Simulation summary

- the aqueous oxidation of the Si-Si bond of SiH(SiH3)2-SiH3 (a cluster model of silicon) by H2O2 with HCl, 3 further explicit waters, etchant at 1 mol/L, its parts already together, one-step oxidation: ωB97M-V/SMD//B3LYP-D4 (remark: this method missed its lab check) Gibbs energy of the transition state relative to the separated reactants (2 Si-O bonds form, Si-Si breaks, O-O breaks and 2 H transfers, 25 °C) 142.0 kJ/mol
- the aqueous cleavage of the Zn-O bond of Zn(OH)(H2O)2-OZn(OH)(H2O)2 (a cluster model of an oxide of In, Ga, Zn or Sn, such as IGZO or ITO) by water (helped by NH3), 3 further explicit waters, etchant at 1 mol/L, hydrolysis: PBE0-D3(BJ)/SMD//B3LYP-D4 (remark: this method missed its lab check; includes the metal's uptake of water; the metal may hold too few waters; forms with a further bridge, which can be much lower, were left out) transition-state Gibbs energy with respect to the separated reactants (Zn–O scission, 25 °C) 13.9 kJ/mol
- aqueous reaction in which H₂SO₅ oxidizes SiH₃-H at its Si–H bond, 3 more explicit waters, c(etchant) = 1 mol/L, etchant preassembled, oxidation in one step: ωB97M-V/SMD//B3LYP-D4 (remark: this method missed its lab check; probably too high, as this functional overestimates saddles with a long O-O bond) transition-state free energy at 25 °C referenced to infinitely separated reactants (Si–O and H–O bonds formed, Si–H and O–O bonds broken, 2 H transferred) 154.0 kJ/mol
- the aqueous cleavage of the Si-Si bond of SiH3-SiH3 (a cluster model of silicon) by water, no further explicit waters, etchant at 1 mol/L, direct path with no adduct: LC-ωPBE-D3(BJ)/SMD//B3LYP-D4 (remark: this method missed its lab check) Gibbs energy of the transition state relative to the separated reactants (Si-O forming, Si-Si breaking and H transfer, 25 °C) 191.1 kJ/mol, relative Gibbs energy of the post-reaction complex (25 °C, separated reactants as zero) -46.0 kJ/mol